Calculated properties

| Compound | Symmetry | Case | Method | Remark | Cell volume per atom [Å^3/atom] |
|---|---|---|---|---|---|
| luzonite Ga3AlAs4 | - | pressurized to 2 GPa | rSCAN | - | 22.3 |
| YGaN2 | P3m1 | - | SevenNet-l3i5 (machine-learned potential) | - | 15.2 |
| LaLuAl2O6 | I-42m | (001) biaxial strain, ε = +2% | r2SCAN | - | 10.7 |
| MgCd2Hg3Se6 | P3m1 | - | PBEsol | - | 28.2 |
| Pb3WO5BrCl | Cmcm | -1% biaxial strain in the (010) plane | r2SCAN | - | 19.0 |
| Sn2Se3S | R-3m | - | LDA | - | 24.8 |
| Au2NiSn | C2/m | at 0.5 GPa | PBE | doubtful: it relaxed to a cell whose proportions differ from the given one's by over 8% | 18.2 |
| In2AlN3 | Imm2 | uniaxial strain ε = -1.2% along [001] | SevenNet-l3i5+D3(BJ) (machine-learned potential) | - | 13.8 |